1. Sb₂S₃ (space group R3̄m), neutral S monovacancy (V_S) (6-fold site), 35-atom cell, S-rich: vdW-DF-C09 ΔEf 2.2 eV
2. Al₅CuNbTi (space group P4/mmm), neutral Cu monovacancy (V_Cu), 32-atom cell, from the pure elements: optB88-vdW (remark: doubtful: it includes the strain energy of another functional's geometry) ΔEf 1.0 eV
3. GeSiCSn (space group P3m1), neutral Si monovacancy (V_Si) (next to 1 C), 32-atom cell, from the pure elements: DFT (PBEsol) (remark: doubtful) ΔEf 2.7 eV
4. Zr₂PbBaO₆ (space group Amm2), neutral O monovacancy (V_O) (6-fold site), 30-atom cell, from the pure elements: DFT (PBEsol) ΔEf 6.4 eV
5. 2H-CuGaO₂ (space group P6₃/mmc), neutral Cu monovacancy (V_Cu), 32-atom cell, from the pure elements: DFT (PBE) ΔEf 0.9 eV
6. AlB2-type NbB₂ (space group P6/mmm), neutral Nb monovacancy (V_Nb), 24-atom cell, Nb-rich: AM05 (remark: doubtful: it includes the strain energy of another functional's geometry) ΔEf 2.7 eV
7. AlSb (space group F-43m), neutral Sb-on-Al antisite, 32-atom cell, Al-rich: PBE+D4 (remark: doubtful: it includes the strain energy of another functional's geometry) ΔEf 2.0 eV
8. AgYLiP₂ (space group P2/m), neutral Y antisite on the Li site (Y_Li), 30-atom cell, from the pure elements: vdW-DF-cx (remark: doubtful: it includes the strain energy of another functional's geometry) ΔEf 0.6 eV
9. SnPbTe₂ (space group P1̄), neutral Pb monovacancy (V_Pb), 32-atom cell, from the pure elements: DFT (PBEsol) (remark: doubtful: it includes the strain energy of another functional's geometry) ΔEf 1.6 eV
10. ThCl₄ (space group I4₁/amd), neutral Cl monovacancy (V_Cl), 30-atom cell, Cl-rich: MACE-MPA-0 (machine-learned potential) ΔEf 2.6 eV
11. SnGe₃O₈ (space group Immm), neutral Ge monovacancy (V_Ge) (site 2 of 2), 36-atom cell, from the pure elements: SevenNet-l3i5 (machine-learned potential) ΔEf 11.2 eV
12. GaInPAs (space group Pmm2), neutral P antisite on the As site (P_As), 32-atom cell, from the pure elements: MACE-MPA-0 (machine-learned potential) ΔEf -0.1 eV